| Crystal | Symmetry | Case | Functional | Remark | Result | lab value |
|---|---|---|---|---|---|---|
| tetragonal InCo2U2 | P4/mbm | yttrium-on-uranium substitution, 1 in 12 | r2SCAN | - | a-axis length 7.350 Å; lattice parameter c 3.306 Å; ⟨dNN⟩ (dopant site, 6-fold coordination) 2.937 Å; volume change per atom 0.703 % | - |
| triclinic Ga2Rh4Mg5 | P-1 | neutral vacant rhodium site (11-fold site), 33-atom cell | PBEsol | - | DOS near EF (about ±0.4 eV) 0.299 states/eV per atom | - |
| coesite (SiO2) | - | magnesium-on-silicon substitution (site 2 of 2), 1 in 8 | B3PW91 | - | calculated widest gap in the density of states around EF 4.907 eV; calculated E_LUMO − E_HOMO 2.184 eV; M_tot per cell 2 μ_B; maximum site-projected spin moment 0.645 μ_B | undoped SiO2 (amorphous, fused silica): band gap 9.0 eV (298 K) |
| hexagonal MoY6Sb2 (10-10) | P-62m | 14.0 Å film | r2SCAN | - | work function Φ 2.9 eV | - |
| akimotoite (MgSiO3) | R-3 | Sn substituting for Si, 1 in 14 | PBEsol | doubtful: the cell isn't fully relaxed | substitutional energy 4.3 eV | - |
| orthorhombic AuLa2 | Pnma | - | r2SCAN+SOC | doubtful: it includes the strain energy of another functional's geometry | E_f -0.7 eV/atom | - |
| SrS3 | Aea2 | (010) surface, 16.1 Å film | HISS | - | ionization energy 6.0 eV | - |
| monoclinic Ni8Co4Mn (100) | C2/m | 3.9 Å film | PBEsol | - | magnetic moment 1.3 μ_B/atom | - |
| trigonal MnBa3Sb2O6 (10-10) | P-3m1 | 10.0 Å film | PBEsol+DMFT | - | highest long-lived on-site d-electron moment in the paramagnetic (PM) phase 4.767 μ_B; largest instantaneous d-shell magnetic moment 4.792 μ_B | - |
| tetragonal YCa8 (001) | I4/mmm | 5.4 Å film | r2SCAN | - | work function Φ 2.6 eV | - |
| Ba6Mg2In | Fmmm | (100) surface, 12.1 Å film | r2SCAN+SOC | - | DOS near EF (about ±0.2 eV) 1.037 states/eV per atom | - |
| rhombohedral Cu2CaSi | R-3m | - | MS0 | doubtful: it includes the strain energy of another functional's geometry | E_f -0.2 eV/atom | - |
| monoclinic GaAl7Co2Rh2Ir4 | C2/m | close pair | PBEsol | - | pairwise interaction energy ΔE_int (positive = repulsive) -0.001 eV | - |
| monoclinic BiAlS2 | P2/c | - | rev-vdW-DF2 | doubtful: it includes the strain energy of another functional's geometry | E_f -0.9 eV/atom | - |
| double perovskite OsScCa2O6 | - | yttrium-on-scandium substitution, 1 in 4 | r2SCAN | not the ground state; doubtful: differences from other cells or methods may come from unequal k-meshes, smearings or other settings | maximum site-projected spin moment 1.374 μ_B | - |
| monoclinic SrTeO4 (010) | P2/c | 12.1 Å film | TPSS | - | E_vac − E_CBM 3.1 eV | - |
| tetragonal Al3Pt4MgCa2 | P-4m2 | neutral vacant platinum site (site 3 of 3), 40-atom cell | HSE06 | - | DOS near EF (about ±0.4 eV) 0.345 states/eV per atom | - |
| monoclinic AuRhIrLa2 | Pm | - | PBEsol | - | atomic volume 22 A^3/atom | - |
| orthorhombic Al2B3N5 | Imm2 | germanium-on-boron substitution (site 2 of 2), 1 in 15 | r2SCAN+rVV10 | - | substitutional energy 4.6 eV | - |
| Mn | P63/mmc | (0001) surface, 15.9 Å film | LDA | - | DOS near EF (about ±0.2 eV) 1.190 states/eV per atom | - |
| Zr2Pt2GaBi | I-42d | (110) surface, 11.2 Å film | r2SCAN+rVV10 | - | ionization energy 4.0 eV | - |
| GeSb2Te4 | R3m | Ag substituting for Sb (site 2 of 2), 1 in 8 | LDA | doubtful: it includes the strain energy of another functional's geometry | substitutional energy 0.7 eV | - |
| hexagonal Pd16Te15Cl | P-6m2 | - | PBEsol | - | DOS near EF (about ±0.4 eV) 0.524 states/eV per atom | - |
| trigonal Na2H6PtO6 | P-3 | strontium-on-sodium substitution, 25% Sr | rVV10 | - | M_tot per cell 1 μ_B; maximum site-projected spin moment 0.561 μ_B | - |